Calculations on trigonal Ag<sub>2</sub>Br<sub>9</sub>CdCs<sub>3</sub> (P-3m1) with r2SCAN+rVV10 yield a ρ × λ (worst axis) of 98.7 ×10⁻¹⁶ Ω m². With r2SCAN, we obtain for RuRhInSn (Pmmm) a ρ × λ (worst axis) of 20.9 ×10⁻¹⁶ Ω m².